When Ir₄Cu₃Ni (space group Fmm2, no. 42) is calculated with DFT-LDA (remark: doubtful: it includes the strain energy of another functional's geometry), the IrNi–IrCu mixing energy (Pmmn endmembers as reference) is 10.35 meV/atom.